At the r²SCAN+rVV10 on rescaled rev-vdW-DF2 geometries level, I substituting for one Rh atom at a depth of 2.3 Å in Al/Rh-terminated RhAl(110) (remark: the same calculation in rev-vdW-DF2 missed its lab check on pure metals; metastable, as a structure with a displaced host atom lies over 1 eV lower) shows a substitution energy (I taken from gaseous HI minus ½ H2, Rh returned to solid Rh) of 6.20 eV and a segregation energy (from the like site 4.3 Å deep, negative if this site is favored) of -1.49 eV.

According to a mean-field microkinetic model on r²SCAN+rVV10//rev-vdW-DF2 (worse than guessing on published processes), thermal ALD of TiAl on Al-terminated γ-TiAl(110) from Ti(C6H6)2, then AlH(CH3)2 (doses: 10 Pa for 2 s then 100 Pa for 10 s, with 5 s purges) (remark: this model missed its lab check; the model has no sink for the precursor's carbon, so any that stays limits growth; saturation is unsure, as dense layers rebuild the surface; the slab's lower magnetic state isn't used; no growth of TiAl, with solid TiC favoured; that may be false, as this functional puts deposition too far uphill; the lack of growth may be false, as a ligand can't leave in the model) has a net Al growth per cycle (100 °C) of 0.00 atoms/nm² and a net Ti growth per cycle (100 °C) of 0.00 atoms/nm².

At the ωB97M-V//ωB97X-D3(BJ) level, the gas-phase dissociative electron attachment e⁻ + SbHBr2 → SbHBr + Br⁻ (remark: not checked against measurements) shows a thermochemical threshold energy at 0 K of -0.61 eV.

At the ωB97M-V without VV10//ωB97X-D3(BJ) level, gaseous PtS2 (name: platinum disulfide) (remark: spin-contaminated) shows a dipole moment of 0.02 D.

According to ωB97M-V//PBE0-D3(BJ), the gas-phase reaction ZrCp2Me2 + H2O → ZrCpMe2(OH) + CpH (remark: not checked against measurements) has a reaction enthalpy at 298 K of 39.5 kJ/mol, a Gibbs energy of reaction at 298 K and 1 bar of 23 kJ/mol, a Gibbs energy of reaction at 500 K and 1 bar of 12 kJ/mol and a Gibbs energy of reaction at 700 K and 1 bar of 1 kJ/mol.

At the ωB97X-D3(BJ) level, gaseous GeCl3(NHtBu) (name: (tert-butylamino)trichlorogermane) shows a shortest Ge-Cl distance (center to ligand) of 2.124 Å, a longest Ge-Cl distance (center to ligand) of 2.136 Å, a Ge-N distance of 1.790 Å, a smallest Cl-Ge-Cl angle of 105 degrees, a largest Cl-Ge-Cl angle of 108 degrees and a smallest Cl-Ge-N angle of 106 degrees.

At the HSE06 on r²SCAN geometries level, an In atom (bonded to 5 O; 2.10 Å from the defect) at an O vacancy (charge +2; the missing O was bonded to 1 In, 1 Ga and 1 Zn; nearest metals In at 2.1 Å, Zn at 2.2 Å, Ga at 2.4 Å, Zn at 2.9 Å and Zn at 3.0 Å) in glassy InGaZnO4 (remark: such values missed their lab check, which had only other elements; a learned potential made the glass) shows a quadrupole coupling C_Q of ¹¹⁵In of -230 MHz.

According to r²SCAN+rVV10, one Mn atom on free-standing monolayer 1H-MoSe2 with two Se vacancies, one in each face and as close as they can be (where it lands) (remark: this method missed its lab check) has a distance from the sheet's mid-plane of 1.92 Å.

At the hybrid DFT (HSE06) level, substitutional Te on the Se site in freestanding 1T-ZrSe2 monolayer (remark: such sites, shapes and spins missed their lab check) shows a net spin moment (charge +2) of 0.0 μB, a distance from the Te atom to its nearest neighbour, Se (charge +2) of 2.60 Å, a Bader charge of the Te atom (charge +2) of -0.28 e, a net spin moment (charge 0) of 0.0 μB, a distance from the Te atom to its nearest neighbour, Zr (charge 0) of 2.91 Å and a Bader charge of the Te atom (charge 0) of -0.88 e.

According to r²SCAN on r²SCAN+rVV10 geometries, an F atom (bonded to Si of the surface; accepting an H bond from N) of reacted F2 (split into FH2N (with NH2 from the slab, with no bond to the surface) and F (on Si)) on β-Si3N4(0001) (6.0 NH2/nm², 6.0 NH/nm²) (adsorbate coverage of 0.67 per nm²) (remark: other products may be lower) has a Bader charge of F (ground state) of -0.87 e, a Bader charge of F (with the core hole, counting its charge) of -0.05 e and an adsorbate's gain of Bader electrons with the core hole (which overstates the charge transfer) of 0.17.

At the hybrid DFT (HSE06) level, wurtzite ZnO with 16.7% Li and 16.7% Al on the cation sublattice (cell and ions relaxed to zero stress, one Zn32Li8Al8O48 SQS cell, single ferroelectric domain) (remark: not checked against measurements) shows a piezoelectric constant e33 of 1.10 C/m², a piezoelectric constant e31 of -0.45 C/m², a piezoelectric constant e15 of -0.40 C/m² and a piezoelectric constant e31,f of a clamped film of -0.95 C/m².

At the DFT (r2SCAN) level, an O atom (bonded to 3 Ga at 1.84 to 1.93 Å) in amorphous Ga-Zn oxide (Ga:Zn = 2:1) (defect-free, quenched sample 2) (remark: such values missed their lab check; a learned potential made the glass) shows a quadrupole coupling C_Q of ¹⁷O of 5.38 MHz and a field-gradient asymmetry η of 0.51.

At the ωB97M-V//ωB97X-D3(BJ) level, the gas-phase dissociation HfPh(OMe)3⁺ (rearranged) → HfPh(OMe)2⁺ (rearranged) + OCH3 (remark: not checked against measurements) shows a dissociation energy at 0 K of 3.10 eV.

At the a mean-field microkinetic model on rev-vdW-DF2 (worse than guessing on published processes) level, thermal ALD of Mo on Mo(110) from MoOF4, then HI, then H2 (doses: 10 Pa for 2 s then 100 Pa for 10 s then 100 Pa for 10 s, with 5 s purges) (remark: this model missed its lab check; saturation is unsure, as dense layers rebuild the surface; no growth of Mo; that may be false, as this functional puts deposition too far uphill; a gap in growth may be false, as a full layer can jam in the model) shows a net Mo growth per cycle (400 °C) of -0.041 atoms/nm².

At the rev-vdW-DF2 level, a bilayer of WSSe (Se-W-S from the bottom) on MoSSe (Se-Mo-S from the bottom) in AbA BcB stacking (stacking listed bottom to top, anions in uppercase, layers strained to a common in-plane lattice constant) (remark: not checked against measurements; sensitive to the choice of valence shells) shows an interlayer spacing between the facing atomic planes of 3.123 Å.

At the r²SCAN+rVV10 level, the reaction O-H* + Sn(NMe2)4 → O-Sn(NMe2)3* + HNMe2 (first ligand exchange) on hydroxylated m-HfO2(001), OH_br density = 7.6 nm⁻² (br = bridging) (1.06 nm² surface cell) shows a zero-point correction to the adsorption energy before reaction of 0.00 eV and a zero-point correction to the reaction energy (from the separated reactants to the separated products) of -0.01 eV.

At the r²SCAN+rVV10 level, one Br atom on free-standing monolayer h-BN with a divacancy (remark: r2SCAN+rVV10 missed the one such barrier measured; bonds of the sheet break open; only between two bound sites, not for getting free; leaving the opening costs more) shows a barrier to pass through the sheet from where it lands of 0.84 eV.

According to r²SCAN+rVV10, the (31-40)-oriented 180° domain wall in AlN with the wurtzite structure (kinked IDB*, kink spacing 3½ cells, migrating by kink motion, +5% biaxial strain perpendicular to the polar axis) has a mean bond length of Al (inside a domain) of 1.936 Å, a mean bond length of Al (at the wall) of 1.935 Å and a mean bond length of Al (at the moving wall's transition state) of 1.940 Å.

At the DFT-PBEsol level, wurtzite ZnO with Mg on 16.7% of the cation sites ((0001) film at +2% biaxial strain, one quasi-random Zn40Mg8O48 cell) (remark: not checked against measurements) shows an electromechanical coupling kt² of 15.3 %.

According to ωB97M-V//ωB97X-D3(BJ), gaseous CrOF2 (name: difluorooxochromium) has a O 2p share of the extra electron's orbital in the relaxed anion of 46 %, a Cr 3d share of the extra electron's orbital in the relaxed anion of 44 %, a share of the extra electron's orbital in the relaxed anion that lies outside the free atoms' occupied shells of 6 % and a root-mean-square radius of the extra electron's orbital in the relaxed anion of 1.3 Å.

According to LC-ωPBE-D3(BJ)/SMD//B3LYP-D4, the oxidative attack of H2SO5 on the Si–Ge bond of the Si(GeH3)(OH)2–GeH3 cluster model of SiGe in water (extra explicit H2O: 3, etchant: 1 M and preassociated, oxidation: single-step) (remark: this method missed its lab check; a structure keeps a stray imaginary mode; ωB97M-V's barriers for Ge and SiGe are far above those from measured etch rates) has a Gibbs energy barrier at 25 °C (largest rise from the reactants or any minimum reached first) of 110.1 kJ/mol and a log10 of the Eyring rate per bond in s⁻¹ (25 °C, 1 mol/L of preassociated etchant) of -6.5.

At the CCSD(T)//PBE0-D3(BJ) level, the gas-phase reaction GaCpCl2 → GaCl2 + Cp (remark: not checked against measurements) shows a bond dissociation enthalpy at 298 K of 267.6 kJ/mol.

At the ωB97X-D3(BJ) level, an intermediate of the gas-phase silylation Pt(CH2CHCH2)2 + Si2H6 → Pt(CH2CHCH2)(SiH3) + SiH3CH2CHCH2 (singlet, whose only reacting bonds are the old Pt-C and the new Pt-Si) shows an entropy at 298 K and 1 bar relative to the separated reactants of -163.4 J/(mol K), a Pt-Si distance (additional bond between the two reactants) of 2.34 Å, a Pt-Si Mayer bond order (additional bond between the two reactants) of 0.82 and a total Hirshfeld charge on the first reactant's atoms of 0.27 e.

At the B2GP-PLYP-D3(BJ)//ωB97X-D3(BJ) level, the gas-phase dissociative ionization e⁻ + Hmmp → CH3OCH2C(CH3)OH⁺ + CH3 + 2 e⁻ (parent molecule: 1-methoxy-2-methyl-2-propanol) (remark: this method's mean absolute error is over its lab check's limit) shows a thermochemical threshold energy at 0 K of 9.43 eV.

At the scalar-relativistic CCSD(T) level, a neutral As atom interacting with a neutral Tc atom in vacuum (lowest-energy electronic solution found, vs. two non-interacting atoms) (remark: not checked against measurements) shows an interaction energy (1.8 Å apart) of 0.769 eV, an interaction energy (2 Å apart) of -1.692 eV and an interaction energy (2.2 Å apart) of -2.137 eV.

According to one-shot HSE06 on r²SCAN+rVV10 orbitals and geometries, a freestanding ZrO2 membrane with (110) faces and 4 cation layers, derived from the tetragonal P42/nmc polymorph (indexed in a 3.6 × 3.6 × 5.2 Å basis, double-sided H2O adsorption, 2 per side per 26 Å² cell) (remark: not checked against measurements; sensitive to the arrangement of H; the k-mesh can miss a band edge) has an ionisation energy (mean of both faces) of 6.72 eV, an electron affinity (mean of both faces) of 0.74 eV and a calculated band gap (counting any surface states) of 5.98 eV.

At the DFT-PBEsol level, Ca-Hf codoped zincblende GaN with 8.33% and 8.33% of the cations replaced, respectively (fully relaxed, single Ga40Ca4Hf4N48 SQS) (remark: not checked against measurements) shows an energy relative to the wurtzite phase of 26.6 meV per formula unit.

According to HSE06 on r²SCAN geometries, an H atom (neighbours Zn at 1.69 Å (which has 3 O), Zn at 1.96 Å (4 O); nearest O at 2.34 and 2.52 Å) with the most spin in its sphere at an O vacancy holding two H (charge +1; as two H on metals; the missing O was bonded to 2 In, 1 Ga and 1 Zn; nearest metals In at 2.1 Å, In at 2.1 Å, Ga at 2.3 Å, Zn at 2.8 Å and Ga at 3.3 Å) in amorphous multicomponent oxide with In, Ga and Zn cations in a mole ratio of 3:1:2 (remark: a learned potential made the glass; this form is never the stable one in HSE06) has an isotropic ¹H hyperfine coupling of 919 MHz, a principal ¹H hyperfine value (smallest in size) of 917 MHz, a principal ¹H hyperfine value (middle in size) of 918 MHz and a principal ¹H hyperfine value (largest in size) of 920 MHz.

According to r²SCAN on r²SCAN+rVV10 geometries, a Hf atom (in C6H17HfN2O; bonded to O and 2 N, and to 3 O of the surface) of the adsorbed product of the step O-Hf(NEtMe)3* + H2O → O-Hf(NEtMe)2(OH)* + HNEtMe (earlier: Hf(NEtMe)4 binds at O-H and loses NEtMe as HNEtMe) on hydroxylated α-Al2O3(0001), with 15.3 bridging OH per nm² (coverage 0.73 per nm²) (remark: the product may have lower forms) has a Bader charge of Hf (ground state) of 2.54 e, a Bader charge of Hf (with the core hole, counting its charge) of 2.61 e and an adsorbate's gain of Bader electrons with the core hole (which overstates the charge transfer) of 0.29.

According to transition-state theory with Eckart tunneling on ωB97M-V//ωB97X-D3(BJ), the gas-phase reaction MoO2Br2 + cyclo[OSiH2OSiH2OSiH2OSiH2] → MoO2(OSiH2OSiH2OSiH2OSiH2Br)Br (second reactant: a molecular model of a siloxane ring of four Si; surface modeled: silica) (remark: not checked against measurements) has a log10 of the reaction probability per collision (100 °C, high-pressure limit) of -19.6, a log10 of the reaction probability per collision (200 °C, high-pressure limit) of -16.9, a log10 of the reaction probability per collision (300 °C, high-pressure limit) of -15.2 and a log10 of the reaction probability per collision (400 °C, high-pressure limit) of -13.9.

At the RPBE level, Ag_4 cluster adsorbed on Ti(0001) (most favorable adsorption geometry found, cluster unreacted with the surface) (remark: the same calculation in r2SCAN+rVV10 missed its lab check; a larger cell may hold a lower, longer shape; the slab's magnetism may be an artefact) shows a binding energy per atom against isolated adatoms (positive if bound) of 0.04 eV, an energy to detach one atom as an isolated adatom of 0.00 eV, an energy per atom relative to the bulk metal of -0.43 eV, a binding energy per atom against free atoms (positive if bound) of 2.45 eV and an energy to split into adsorbed clusters of 2 and 2 atoms of -0.04 eV.

At the r²SCAN+rVV10 level, the etch step (*O)3Si(OH) + HF(g) + H2O(g) → (*O)2SiF(OH) + *OH + H2O(g) (HF breaking the Si-O back bond, with H2O as the proton's relay) on α-cristobalite SiO2(101) with 4.9 single silanols per nm² (1.63 nm² cell) (remark: not checked against measurements) shows a co-adsorption energy of both molecules before reaction (negative if bound) of -1.37 eV, a reaction energy (from the separated reactants to the separated products) of -0.08 eV, a reaction energy (from the separated reactants to the separated products, at the best site found) of -0.52 eV and a reaction energy (from the separated reactants to the adsorbed products, before desorption) of -0.59 eV.